amorphous In-Ga oxide (In:Ga = 1:5), O atom (bonded to 3 Ga at 1.83 to 2.12 Å), defect-free, quenched sample 3
functional: r²SCAN
remark: such values missed their lab check; a learned potential made the glass
NQCC C_Q for ¹⁷O: 4.69 MHz
ηQ: 0.26

Sr-doped polar orthorhombic Hf0.5Zr0.5O2 (Pca2₁) with Sr on 6.25% of cation sites and charge-compensating vacancies on 3.12% of O sites, (111) film, +2% biaxial strain, one Hf15Zr15Sr2O62 SQS
functional: r2SCAN+rVV10
mean bond distance of O to its bonded neighbours: 2.142 angstrom

NbN (P-6m2), Ta at an interstitial site
functional: RPBE on r2SCAN geometries
remark: not checked against measurements; the whole cell distorts, so it may depend on the cell's size; it pushes an atom of Nb off its site
E_sol(Ta) vs. bulk Ta: 10.44 eV

Cu2O (Pn-3m), Na on Cu's site next to Zn on Cu's site, in its lowest form at each charge
functional: HSEsol
remark: the supercell may bias an open shell's anisotropy; not checked against measurements
algebraically smallest eigenvalue of Pij, the elastic dipole tensor, in the 0 charge state (positive if the crystal expands): 4.6 eV
median of the three elastic dipole tensor eigenvalues for the defect with charge 0 (positive when the crystal tends to expand): 5.1 eV
P1 in the 0 charge state (elastic dipole principal values ordered P1 ≥ P2 ≥ P3, positive for dilatation of the crystal): 6.0 eV

monolayer SnSSe on monolayer SnSe2, S-Sn-Se from the bottom, in AbC BcA stacking, site order bottom to top, uppercase = anion, coherently strained layers
functional: rev-vdW-DF2 with spin-orbit coupling
remark: not checked against measurements
theoretical Eg: 0.21 eV

Si, As-As pair (As_Si–As_Si), net spin moment: 1 μB for charge +1, 0 μB for charge 0
functional: HSE06
remark: it has rearranged away from the named sites; the pair isn't bound at some charges; such values missed their lab check
reorganisation energy λ for q = +1, starting at the q = 0 equilibrium geometry: 0.77 eV
reorganisation energy λ for q = 0, starting at the q = +1 equilibrium geometry: 0.13 eV

α-cristobalite SiO2(101) with a single-silanol density of 4.9 nm⁻², reaction B-O-H* + SiH3(NiPr2) → B-O-SiH3* + HNiPr2 (next cycle's ligand exchange; following O-H* + BCl3 → O-BCl2* + HCl and then O-BCl2* + H2O → O-BCl(OH)* + HCl and then O-BCl(OH)* + H2O → O-B(OH)2* + HCl; the grafted B is bonded to one O of the surface), 1.63 nm² supercell
functional: r2SCAN+rVV10
ZPE correction to the activation energy relative to the adsorbed state: 0.04 eV
ΔZPE (separated reactants → transition state): 0.05 eV
zero-point correction to the adsorption energy of the unreacted molecule: 0.02 eV
ΔE_ZPE of reaction, separated products minus separated reactants: 0.01 eV

hydroxylated m-HfO2(001) at a bridging OH coverage of 7.6 nm⁻², surface O atom (bonded to 2 Hf, and to Ta of the adsorbate; 0.1 Å below the adsorbate-free surface's top heavy atom) beside the adsorbed product of the step O-H* + Ta(NMe2)5 → O-Ta(NMe2)4* + HNMe2, adsorbate coverage of 0.95 per nm²
functional: r2SCAN ΔSCF on r2SCAN+rVV10 geometries
remark: its lab check passed, but had no case like this; the product may have lower forms
O 1s core-level binding energy (CLBE, from the surface's pre-adsorption vacuum level, aligned to one measured peak): 534.76 eV
O 1s core-level shift with respect to the substrate line: -0.54 eV
initial-state component of the O 1s binding energy shift with respect to the substrate line: -0.51 eV
O 1s final-state shift vs. the substrate line: -0.03 eV

gas-phase oxidative addition Ru(tmm)(CO)2 + H2S → RuH(tmm)(SH)(CO)2, tmm: trimethylenemethane
functional: ωB97M-V//ωB97X-D3(BJ)
remark: this method missed its lab check on transition metals' reaction enthalpies; a species has a lower, rearranged form; a species is a high-lying triplet, not what would really form
enthalpy change of the reaction at 298 K: 79.0 kJ/mol
Gibbs free energy of reaction at 100 °C and 1 bar: 126.5 kJ/mol
Gibbs free energy of reaction at 200 °C and 1 bar: 139.2 kJ/mol
Gibbs free energy of reaction at 300 °C and 1 bar: 151.5 kJ/mol
Gibbs free energy of reaction at 400 °C and 1 bar: 163.6 kJ/mol

short-circuited Ir/o-Hf0.5Zr0.5O2/Ir heterostructure (polar Pca2_1 phase, all layers (111)-oriented), 6 cation planes thick, ordered alloy, fcc Ir strained to fit the film, abrupt single-domain model, polarization counted from cubic fluorite, with 1/2 F added for each outermost cation at its top interface, polarized away from the top interface
functional: PBEsol with a finer k-mesh on r2SCAN+rVV10 geometries
remark: the same calculation in HSE06 missed its lab check
conduction-band offset from the electrode Fermi level (P away from the interface): 2.04 eV
Φn (P pointing toward the interface): 2.01 eV
hole Schottky barrier height with polarization pointing away from the interface: 1.97 eV
hole injection barrier at the electrode to which the polarization points: 2.00 eV

short-circuited CoSi2/o-Hf0.5Zr0.5O2/CoSi2 heterostructure (polar Pca2_1 phase, Si-terminated electrodes, all layers (001)-oriented), 8 cation planes thick, ordered alloy, fluorite-type CoSi2 strained to fit the film, abrupt single-domain model, polarization counted from cubic fluorite, with 1/2 O added and 1/2 H added for each outermost cation at its top interface, polarized toward the top interface, at the interface that the polarization points toward
functional: r2SCAN+rVV10
remark: not checked against measurements; the electrode is strained by up to 5.1%; an electrode reconstructed
film–electrode spacing, measured from the outermost cations to the first electrode plane: 2.70 angstrom
vertical buckling in the electrode's terminating layer at the interface: 0.17 angstrom
electrode Bader charge (half nearest the interface): 7.76 e/nm²
Bader atomic charge averaged over the film's outermost H atoms: -0.67 e
Bader atomic charge averaged over the film's outermost O atoms: -1.46 e
maximum H–cation rumpling at the film's termination (positive for H outward): 1.13 angstrom

unpassivated germanium (100) in the p(2×2) tilted-dimer structure, intact adsorbed HfI4, adsorbate coverage of 0.78 per nm²
functional: r2SCAN on r2SCAN+rVV10 geometries
vacuum level (VL) shift due to the adsorbate, referenced to the adsorbate-free surface: -0.11 eV

orthorhombic perovskite PbZrO3 (Pbam), substitutional vanadium on the Pb site, Wyckoff letter h, multiplicity 4, 8-fold coordinated by O, mean bond length 2.73 Å
functional: r2SCAN with HSE06 band edges
remark: less sure for a partly filled d or f shell; the host's gap is unsure; this method missed its lab check
(+2/+3) defect level above the top of the valence band: 1.72 eV
(+2/+3) defect level below the bottom of the conduction band: 2.14 eV
(+1/+2) defect level above the top of the valence band: 2.03 eV
(+1/+2) defect level below the bottom of the conduction band: 1.83 eV
(0/+1) defect level above the top of the valence band: 2.66 eV
(0/+1) defect level below the bottom of the conduction band: 1.20 eV

a-InGaZnO (In:Ga:Zn = 1:4:1), Ga atom (bonded to 4 O at 1.80 to 1.90 Å) (the higher in coupling of 2 such), undefected host, quenched structure no. 8
functional: r²SCAN
remark: such values missed their lab check; a learned potential made the glass
NQCC C_Q for Ga-71: 25.4 MHz
ηQ: 0.23

monoclinic ZrO2, Cl-Ga pair (Cl_O–Ga_Zr), charge -1, spin 1/2, on the O site with 3 Zr at a mean 2.09 Å, about C1 symmetry, nucleus: Ga with 5 O at 1.90 to 2.11 Å and 1 Cl at 2.34 Å, part of the defect, 4.63 Å from the atom with the most spin
functional: r2SCAN on HSE06 geometries
remark: this charge is never the stable one
net unpaired spin inside the atomic Voronoi polyhedron: 0.000 electrons

In2O3 (Ia-3) with Ta on 1.56% of the In sites (4.8×10²⁰ cm⁻³), periodic array of neutral dopants, site beside 6 O, at the undoped r2SCAN lattice, site symmetry 2, no spin-orbit coupling
functional: r²SCAN
remark: the same calculation in HSE06 missed its lab check; another form is close in energy, and other methods may prefer it
ΔEBM (pristine host, rigid-band model, equal electron density): 1.221 eV
rigid-band electron optical effective mass of the undoped host at equal carrier density: 0.389 m₀
unscreened plasma energy of the undoped host in the rigid-band approximation at the same electron concentration: 1.84 eV

amorphous Ga-Zn mixed oxide with a molar Ga-to-Zn ratio of 1:2, Ga atom (with a share of the trapped electrons; neighbours O at 1.93, 1.96 and 2.01 Å; nearest metal Zn at 2.57 Å; 1.7 Å from the defect) at an O vacancy holding one H (charge -1; as H on metal; the missing O was bonded to 1 Ga and 3 Zn; nearest metals Zn at 1.3 Å, Ga at 1.7 Å, Zn at 2.0 Å, Zn at 2.1 Å and Zn at 3.2 Å)
functional: LAK ΔSCF on r2SCAN geometries
remark: not checked against measurements; a learned potential made the glass; it may ionize in a larger cell; metals trap two of the electrons, and in HSE06 such forms are almost never as stable as charge +1; without the cell's charged background, about 0.2 eV higher per unit of positive charge
core-electron binding energy shift ΔCEBE of Ga 2p from the Ga mean in the defect-free film: -0.65 eV

HfZrO4 (Pc), N on O's site next to N on O's site, polar orthorhombic phase, Hf and Zr in alternate (001) planes, charge -1, spin 1/2, on the O site with 2 Hf and 1 Zr at a mean 2.11 Å and the O site with 2 Hf and 2 Zr at a mean 2.19 Å, about C1 symmetry, nucleus: O with 2 Zr at 2.02 to 2.22 Å and 1 Hf at 2.11 Å, 2.86 Å from the atom with the most spin
functional: HSE06
remark: this charge is never the stable one; the sign means little, as η is near 1
¹⁷O quadrupolar coupling constant CQ: 1.68 MHz
quadrupolar asymmetry parameter ηQ: 0.91

self-trapped holes (a peroxide at charge +2) in amorphous In-Zn oxide (In:Zn = 5:1)
functional: DD-PBE0
remark: a learned potential made the glass; not checked against measurements, and a related check on crystals missed
std. dev. of the (+2/0) CTL over VBM sites: 0.26 eV
s.d. across sites at the valence band maximum of the transition energy level ε(+2/0), with the VBM as the energy zero: 0.28 eV

H_i in a-In-Ga-Mg-O (In:Ga:Mg = 1:1:1), averaged over sites
functional: r²SCAN
remark: a learned potential made the glass; not checked against measurements; the RPA puts such levels lower in energy
charge transition level ε(+1/-1) below the CBM with the -1 state restricted to the hydride: -0.69 eV

amorphous In-Zn oxide (In:Zn = 1:3), O atom (bonded to 1 In and 3 Zn; 3.11 Å from the defect) at an O vacancy holding one H (charge +1; as H on metal; the missing O was bonded to 4 Zn; nearest metals Zn at 1.9 Å, Zn at 2.0 Å, Zn at 2.1 Å, Zn at 2.7 Å and Zn at 3.4 Å)
functional: r²SCAN
remark: such values missed their lab check; a learned potential made the glass
NQCC C_Q for ¹⁷O: -3.15 MHz
ηQ: 0.43

a-InGaZnO (In:Ga:Zn = 3:2:1), Ga atom (bonded to 4 O; 3.80 Å from the defect) at an O vacancy (charge 0; the missing O was bonded to 1 In, 1 Ga and 1 Zn; nearest metals Zn at 1.6 Å, Ga at 1.6 Å, In at 2.2 Å, Ga at 3.2 Å and Ga at 3.7 Å)
functional: r²SCAN
remark: such values missed their lab check; a learned potential made the glass
NQCC C_Q for Ga-71: -17.3 MHz
ηQ: 0.32

Sr adatom on free-standing 1H-phase MoS2 monolayer with three missing S columns about a single ring, adsorption geometry, 75-atom sheet under periodic boundary conditions
functional: HSE06+rVV10 on r2SCAN+rVV10 geometries
highest occupied level relative to vacuum on the atom side: -5.04 eV
absolute LUMO level on the vacuum scale, atom side: -3.91 eV

hydrogenated amorphous silicon carbonitride (SiCN:H) with 21% H (modelled as Si46N32C26H28), reaction Si-H + H2 → Si-H + H2 of one molecule with one Si-H bond, at one 1.46 Å bond picked for a low product, with the attacked Si bonded to 1 H, 2 N and 1 C, and the leaving H to 1 Si
functional: PBE0-D3(BJ) on r2SCAN+rVV10 geometries
remark: the glass is a bond-switching model; this glass's gap and easiest reactions may be those of defects
theoretical Eg (Γ point, unreacted cell without the molecule): 3.19 eV
theoretical HOMO–LUMO gap of the reactant-complex cell at Γ: 3.19 eV
theoretical gamma-point energy gap of the simulation cell at the TS geometry: 3.04 eV
theoretical Eg(Γ) of the product cell: 3.19 eV

W(110), with half a layer of O in threefold hollows (2×1), recoil ejection of W from the surface, kick along the outward normal to the W atom, which has 10 W-W and 1 W-O bonds to the surface and lies 1.20 Å below the highest atom, 1.13 nm² cell at 0 K, one trajectory after a recoil of 11.22 eV
functional: r2SCAN molecular dynamics
change in potential energy ΔU at t = 162.68 fs: 9.27 eV
change in potential energy ΔU at t = 210.68 fs: 9.73 eV
change in potential energy ΔU at t = 270.68 fs: 9.62 eV

AlF3 in amorphous form, reaction Al(NH3)2* + 3 F* → Al vacancy + AlF3(NH3)2(g) at a top Al atom (originally bonded to 5 F), 1.39 nm² surface cell
functional: rev-vdW-DF2//r2SCAN+rVV10
remark: not checked against measurements; one site of one small amorphous model
energy change on desorption of the etch product: 3.41 eV

cleavage of NH3* into NH2* and H* on the (111) face of rhodium predosed with 2.5 Me-amd per square nanometre, 1.57 nm² cell, Me-amd: N,N'-dimethylacetamidinate
functional: rev-vdW-DF2
remark: this method missed its lab check on clean surfaces' barriers
barrier height from the adsorbed reactant to the transition state: 1.24 eV
Ea,rev (from separately adsorbed products): 1.26 eV
apparent activation barrier, referenced to the gas-phase reactant: 0.41 eV

transition state of the gas-phase reaction MoO2Br2 + Si(OH)3(Si(OH)3) → MoO2(Si(OH)3)Br + SiBr(OH)3, singlet path; second reactant: a molecular model of an oxygen vacancy, which is an Si-Si bond; surface modeled: silica
functional: ωB97X-V
remark: another of the model's groups binds in the highest saddle, which may lie too low
length of the forming Si–Br bond: 2.66 angstrom
Mayer bond order (MBO) of the Si–Br bond being formed: 0.42

added Ir atom in a-TiSi2O6, q = +1, mean over supercells
functional: r2SCAN+rVV10 on r2SCAN geometries
remark: not checked against measurements; a learned potential made the glass; a lower path may be missing
Em (10 Å, from lowest-energy site): 2.19 eV

reaction Hf(N(CH3)2)3Cp(g) + SiCl4(g) → HfSi(s) + 4 C2H4(g) + 3 HCN(g) + 4 HCl(g)
functional: RPBE//rev-vdW-DF2
remark: this method missed its lab check, putting depositions too far uphill
reaction energy (electronic): 9.09 eV
ΔG_rxn (200 °C, each gas at 1 bar): 1.65 eV
ΔG_rxn (300 °C, each gas at 1 bar): 0.28 eV
ΔG_rxn (400 °C, each gas at 1 bar): -1.07 eV

HfO2/SiO2 on Si(001), Si atom (bonded to 4 Si at 2.34 to 2.38 Å; 2.7 Å from the defect's centre; 1.8 Å into the Si from the Si/SiO2 interface at the channel's upper face) at interstitial H (charge -1; 0.9 Å into the Si from the Si/SiO2 interface at the channel's upper face) in a stack
functional: PBEsol ΔSCF on HSE06 geometries
remark: atoms' shifts narrowly missed their lab check; one small model of the interface; the frozen core made Si's shifts 12% too large in test molecules
Si 2p CLS vs. the same atom with the defect absent: -0.68 eV
Si 2p binding-energy shift excluding final-state screening, vs. the same atom with no defect: -0.67 eV
Si 2p ΔBE, final-state part (with defect minus without, same atom): -0.01 eV

InGaZnO4, O recoil, layered, Ga/Zn-ordered structure, axes b < a < c, bonded to 3 In and 1 Zn, 182-atom cell at 0 K, kicked about 3° off [010], 43° from pointing at a bonded neighbour, on a line that passes 0.2 Å from the O atom 3.3 Å ahead, one trajectory after a recoil of 14.3 eV
functional: r2SCAN molecular dynamics
remark: may be off, as a trajectory didn't conserve energy well
time of maximum E_pot: 104.8 fs
distance of the primary knock-on atom (PKA) from its initial position when the potential energy is highest: 3.81 angstrom
Ga–Ga distance of closest approach in the simulation cell: 2.92 angstrom
shortest Ga-In interatomic distance in the supercell during the trajectory: 3.26 angstrom
shortest Ga-O interatomic distance in the supercell during the trajectory: 1.56 angstrom
shortest Ga-Zn interatomic distance in the supercell during the trajectory: 2.90 angstrom